Simulation summary

compound  case  theory  remark  result
missing oxygen atom in the amorphous In2O3 network  180-atom cell, configuration 3, Fermi energy at the conduction band edge, ½O2 reference  DD-PBE0  a learned potential made the glass; not checked against measurements  combined formation (lowest) and long-range migration energy, E_f + Eb, in the +2 charge state 2.93 eV
vacant O site in low-density amorphous InGaZnO4 (mass density 5.24 g/cm³)  168-atom cell, configuration 2, Fermi energy at the conduction band edge, ½O2 reference  HSE06  a learned potential made the glass; not checked against measurements  combined formation (lowest) and long-range migration energy, E_f + Eb, in the +2 charge state 3.78 eV
oxygen vacancy in amorphous Ga–Zn–O (Ga:Zn = 2:1)  168-atom cell, configuration 1, Fermi energy at the conduction band edge, ½O2 reference  DD-PBE0  a learned potential made the glass; not checked against measurements  combined formation (lowest) and long-range migration energy, E_f + Eb, in the +2 charge state 6.39 eV
oxygen vacancy in amorphous indium–gallium–zinc oxide (In:Ga:Zn atomic ratio 2:1:2)  161-atom cell, configuration 2, Fermi energy at the conduction band edge, ½O2 reference  DD-PBE0  a learned potential made the glass; not checked against measurements  combined formation (lowest) and long-range migration energy, E_f + Eb, in the +2 charge state 3.93 eV
an O vacancy in amorphous In-Ga-Zn oxide (In:Ga:Zn = 5:1:3)  168-atom sample no. 3, Fermi level at the conduction band minimum, against ½O2  r2SCAN  a learned potential made the glass; not checked against measurements  combined formation (lowest) and long-range migration energy, E_f + Eb, in the +2 charge state 2.90 eV
amorphous indium gallium zinc oxide (In:Ga:Zn = 1:3:6 in atomic ratio) with interstitial hydrogen  154-atom cell, configuration 7, Fermi energy at the conduction band edge, ½H2 reference  HSE06 (relaxed in HSE06)  a learned potential made the glass; the activation energy is too high, to judge by measurements  combined formation (lowest) and long-range migration energy, E_f + Eb, in the +1 charge state 0.65 eV
interstitial hydrogen in amorphous indium gallium oxide (In:Ga = 2:1)  180-atom cell, configuration 4, Fermi energy at the conduction band edge, ½H2 reference  HISS  a learned potential made the glass; the activation energy is too high, to judge by measurements  combined formation (lowest) and long-range migration energy, E_f + Eb, in the +1 charge state 0.41 eV
amorphous indium gallium zinc oxide (In:Ga:Zn = 2:2:1 in atomic ratio) with interstitial hydrogen  168-atom cell, configuration 8, Fermi energy at the conduction band edge, ½H2 reference  HSE06  a learned potential made the glass; the activation energy is too high, to judge by measurements  combined formation (lowest) and long-range migration energy, E_f + Eb, in the +1 charge state 0.38 eV